{"compound": "Pb3Zr2TiO9", "space_group": "P3m1", "system": "neutral Li interstitial, 30-atom cell, from the pure elements", "method": "SevenNet-0 (machine-learned potential)", "E_f [eV]": -0.6}
{"compound": "TiPtS2Se2", "space_group": "Pm", "system": "Pt_Se[0] defect (next to 1 Pt and 2 Ti), 24-atom cell, from the pure elements", "method": "rev-vdW-DF2", "remark": "doubtful: it includes the strain energy of another functional's geometry", "E_f [eV]": 1.5}
{"compound": "Nb4GeC2Sb", "space_group": "P-6m2", "system": "neutral C vacancy, 32-atom cell, from the pure elements", "method": "PBEsol", "E_f [eV]": 2.1}
{"compound": "NbW3Se6Te2", "space_group": "Pm", "system": "Li_i[0] defect, 24-atom cell, from the pure elements", "method": "r²SCAN", "remark": "doubtful: it includes the strain energy of another functional's geometry", "E_f [eV]": -1.2}
{"compound": "PtAg15", "space_group": "P-6m2", "system": "V_Ag[0] defect (site 2 of 5), 32-atom cell, Pt-rich", "method": "PET-OMat-S (machine-learned potential)", "E_f [eV]": 0.6}
{"compound": "ZrPdSb", "space_group": "Pnma", "system": "V_Pd[0] defect, 24-atom cell, from the pure elements", "method": "r2SCAN+SOC", "remark": "doubtful: it includes the strain energy of another functional's geometry", "E_f [eV]": 0.8}
{"compound": "Sr2TiCrO6", "space_group": "Fm-3m", "system": "neutral Li interstitial, 40-atom cell, from the pure elements", "method": "PBEsol", "E_f [eV]": 0.1}
{"compound": "KNa4I5", "space_group": "Immm", "system": "K_Na[0] defect (site 1 of 2), 30-atom cell, from the pure elements", "method": "HSE06", "E_f [eV]": -0.3}
{"compound": "VNi3Se4", "space_group": "P-43m", "system": "N_i[0] defect, 32-atom cell, from the pure elements", "method": "MACE-MPA-0 (machine-learned potential)", "E_f [eV]": 1.4}
{"compound": "MgSc2MoO6", "space_group": "R3", "system": "neutral Mo vacancy, 40-atom cell, from the pure elements", "method": "PBEsol", "E_f [eV]": 0.7}
{"compound": "B3N2As", "space_group": "P3m1", "system": "B_As[0] defect (site 2 of 2), 48-atom cell, from the pure elements", "method": "AM05", "remark": "doubtful: it includes the strain energy of another functional's geometry", "E_f [eV]": -3.1}
{"compound": "HfTiI6", "space_group": "P-31m", "system": "V_I[0] defect, 24-atom cell, from the pure elements", "method": "r²SCAN", "remark": "doubtful: it includes the strain energy of another functional's geometry", "E_f [eV]": 2.2}
{"compound": "KGeCl3", "space_group": "P-1", "system": "neutral Cl vacancy (2-fold site), 30-atom cell, from the pure elements", "method": "r²SCAN", "E_f [eV]": 3.1}
{"compound": "WMoS3Se", "space_group": "Cm", "system": "Se_S[0] defect (site 2 of 3), 36-atom cell, from the pure elements", "method": "HSE06+D3(BJ)", "remark": "doubtful: it includes the strain energy of another functional's geometry", "E_f [eV]": 0.5}
{"compound": "Sr2Pt4GaAl3", "space_group": "P-4m2", "system": "V_Al[0] defect (5-fold site), 30-atom cell, from the pure elements", "method": "r²SCAN", "E_f [eV]": 2.2}
{"compound": "CaMoSiO5", "space_group": "C2/c", "system": "V_O[0] defect (site 3 of 3), 32-atom cell, from the pure elements", "method": "LDA", "remark": "doubtful: it includes the strain energy of another functional's geometry", "E_f [eV]": 5.9}